First-principles data

- hexagonal LiGa3SnP4 (space group P63mc): HSE06 calculated lowest direct bandgap 2.16 eV
- orthorhombic CaV4O10 (space group Pmm2): Boltzmann equation in the hybrid HSE06 (remark: without scattering by spins) ratio of maximum to minimum directional lattice thermal conductivity at 300 K from the Boltzmann transport equation with HSE06 4.08, lowest principal lattice thermal conductivity (LTC) at 300 K from an HSE06 phonon BTE calculation 1.53 W m-1 K-1, directionally averaged HSE06 κL at 300 K 3.89 W m-1 K-1
- orthorhombic Nb5MoSnTe (space group Pmm2): r²SCAN+rVV10 theoretical density 9.36 g/cc, E_coh per atom 5.99 eV atom⁻¹, D(EF) 0.383 per eV per atom
- GaGeP (space group P3m1), temperature: 300: r2SCAN largest principal value of the r2SCAN BTE lattice thermal conductivity tensor at 300 K 48.14 W m-1 K-1, mean κ_lat at 300 K with no phonon–isotope scattering (r2SCAN phonon BTE) 49.44 W m-1 K-1, proportion of heat-carrying phonon scattering due to four-phonon interactions in an r2SCAN BTE calculation at 300 K 8.0 %, r2SCAN BTE mean free path Λ50 at 50% thermal conductivity accumulation at 300 K 318.7 nm, lattice thermal conductivity along the a axis at 300 K from the Boltzmann transport equation with r2SCAN 48.14 W m-1 K-1, lattice thermal cond. κ_latt ∥ b (T = 300 K, r2SCAN, Boltzmann eq.) 48.14 W m-1 K-1